When O1-NiO2 in P-3m1 (+1.5% shear strain between [11-20] and [0001]) is calculated with rVV10 (remark: doubtful: it relaxed to a cell whose proportions differ from the given one's by over 8%), the energy relative to the unstrained cell is 0.084 meV/atom and the shear stress is 0.179 GPa.
When Cu₂SiO₃ in Cmc2₁ (biaxially strained by -0.8% in the (100) plane) is calculated with rVV10, the energy relative to the unstrained cell is 0.920 meV/atom and the mean in-plane stress, positive in tension is -1.159 GPa.
We ran r²SCAN on Al₂BAs₃ in I-4m2 (under biaxial strain of +1.5% in the (001) plane, other dimensions fixed) and found that its energy relative to the unstrained cell is 5.268 meV/atom and its mean in-plane stress, positive in tension is 2.774 GPa.
When Ga₂O₃ in Pbcn (+2% strain along [001], no Poisson relaxation) is calculated with r²SCAN, the energy relative to the unstrained cell is 4.334 meV/atom and the uniaxial stress, positive in tension is 7.126 GPa.
When TiAg₄Te₄ in I-42m (biaxially strained by -3% in the (110) plane) is calculated with PET-OMAD-S+D3(BJ) (machine-learned potential), the energy relative to the unstrained cell is 11.65 meV/atom and the mean in-plane stress, positive in tension is -2.411 GPa.
We ran r²SCAN on B2NP in P-4m2 (+2% uniaxial strain along [001], other dimensions held) and found that its energy relative to the unstrained cell is 5.362 meV/atom and its uniaxial stress, positive in tension is 10.19 GPa.
We ran PBEsol on rock-salt ZnO (+1.5% [001] uniaxial strain) and found that its energy relative to the unstrained cell is 0.888 meV/atom and its uniaxial stress, positive in tension is 2.018 GPa.
We ran MACE-MPA-0 (machine-learned potential) on ordered AlP₀.₅Sb₀.₅ in P-4m2 (biaxially strained by +2% in the (110) plane) and found that its energy relative to the unstrained cell is 5.871 meV/atom and its mean in-plane stress, positive in tension is 1.842 GPa.